Computed values

Formula  Case  Method  Remark  Result
bare Ru(0001) surface  bis(ethylcyclopentadienyl)ruthenium adsorbed on a full inhibitor layer of 1,3-dimethylimidazol-2-ylidene (bound by IMe → C5H7N2* + ½ H2; 3.8 per nm²), less one molecule per cell,, 1.57 nm² supercell  r2SCAN+rVV10  -  shortest H···H distance between the molecule and an inhibitor 2.17 angstrom; height of the precursor Ru atom above the topmost heavy atom of the undisturbed layer 2.1 angstrom; q$_{Bader}$ of the adsorbed molecule -0.04 e
clean (100) surface of TiN  bis(ethylbenzene)molybdenum adsorbed on a full inhibitor layer of aniline (bound by aniline → C6H6N* + ½ H2; 4.5 per nm²), 1.78 nm² supercell  r2SCAN+rVV10  -  shortest H···H distance between the molecule and an inhibitor 2.08 angstrom; height of the precursor Mo atom above the topmost heavy atom of the undisturbed layer 4.0 angstrom; q$_{Bader}$ of the adsorbed molecule 0.22 e
a-HfO$_2$ slab with 6.7 surface OH per nm²  bis(cyclopentadienyl)dimethylhafnium adsorbed on a full inhibitor layer of trimethoxy(propyl)silane (bound by Si(nPr)(OMe)3 + H* → SiC5H13O2* + CH4O; 2.5 per nm²), 1.19 nm² supercell  r2SCAN+rVV10  one patch of a glass that a learned potential made  shortest H···H distance between the molecule and an inhibitor 2.21 angstrom; height of the precursor Hf atom above the topmost heavy atom of the undisturbed layer 1.9 angstrom; q$_{Bader}$ of the adsorbed molecule -0.01 e
bare Mo(110)  bis(tert-butylimido)bis(dimethylamido)molybdenum adsorbed on a full inhibitor layer of butanal (bound by butanal → C4H7O* + ½ H2; 5.9 per nm²), 1.54 nm² cell  r2SCAN+rVV10  -  shortest H···H distance between the molecule and an inhibitor 2.28 angstrom; height of the precursor Mo atom above the topmost heavy atom of the undisturbed layer 3.2 angstrom; q$_{Bader}$ of the adsorbed molecule 0.01 e
bare Pt(111) surface  tetrakis(dimethylamido)hafnium adsorbed on a full inhibitor layer of butanethiol (bound by BuSH → C4H9S* + ½ H2; 5.4 per nm²), less one molecule per cell,, 1.67 nm² supercell  r2SCAN+rVV10  -  shortest H···H distance between the molecule and an inhibitor 2.15 angstrom; height of the precursor Hf atom above the topmost heavy atom of the undisturbed layer 1.1 angstrom; q$_{Bader}$ of the adsorbed molecule 0.03 e
bare W(110)  bis(cyclopentadienyl)dimethylhafnium adsorbed on a full inhibitor layer of butylphosphonic acid (bound by BuPO3H2 → PC4H10O3* + ½ H2; 5.4 per nm²), less one molecule per cell,, 1.48 nm² cell  r2SCAN+rVV10  its electronic state is in doubt; the reference layer relaxed to a lower form  shortest H···H distance between the molecule and an inhibitor 2.33 angstrom; height of the precursor Hf atom above the topmost heavy atom of the undisturbed layer 3.3 angstrom; q$_{Bader}$ of the adsorbed molecule 0.01 e
bare Cu(111) surface  bis(ethylcyclopentadienyl)ruthenium adsorbed on a full inhibitor layer of butylamine (bound by BuNH2 → C4H10N* + ½ H2; 6.1 per nm²), less one molecule per cell,, 1.48 nm² supercell  r2SCAN+rVV10  -  shortest H···H distance between the molecule and an inhibitor 1.97 angstrom; height of the precursor Ru atom above the topmost heavy atom of the undisturbed layer 2.9 angstrom; q$_{Bader}$ of the adsorbed molecule 0.00 e
a-SiO$_2$ slab with 4.1 surface OH per nm²  bis(ethylcyclopentadienyl)ruthenium adsorbed on a full inhibitor layer of 1,2,4-triazole (bound by triazole + OH* → C2H2N3* + H2O; 3.4 per nm²), 1.45 nm² supercell  r2SCAN+rVV10  one patch of a glass that a learned potential made; the slab has a lower form  shortest H···H distance between the molecule and an inhibitor 2.17 angstrom; height of the precursor Ru atom above the topmost heavy atom of the undisturbed layer 1.6 angstrom; q$_{Bader}$ of the adsorbed molecule 0.02 e
OH- and H-passivated Si(100)-(2×1) with one of each on every dimer and the OH groups lined up on a single side of the row  bis(ethylcyclopentadienyl)ruthenium adsorbed on a full inhibitor layer of (dimethylamino)trimethylsilane (bound by SiMe3(NMe2) + H* → SiC3H9* + C2H7N; 3.4 per nm²), less one molecule per cell,, 1.18 nm² supercell  r2SCAN+rVV10  -  shortest H···H distance between the molecule and an inhibitor 2.17 angstrom; height of the precursor Ru atom above the topmost heavy atom of the undisturbed layer 1.7 angstrom
amorphous Si$_3$N$_4$ surface with 4.3 NH$_2$ nm⁻² and 4.3 NH nm⁻²  bis(ethylcyclopentadienyl)ruthenium adsorbed on a full inhibitor layer of 2,2,6,6-tetramethyl-3,5-heptanedione (enol) (bound by Hthd + NH2* → C11H19O2* + NH3; 1.7 per nm²), 1.16 nm² supercell  r2SCAN+rVV10  one patch of a glass that a learned potential made; the slab has a lower form  shortest H···H distance between the molecule and an inhibitor 2.15 angstrom; height of the precursor Ru atom above the topmost heavy atom of the undisturbed layer 2.1 angstrom; q$_{Bader}$ of the adsorbed molecule 0.00 e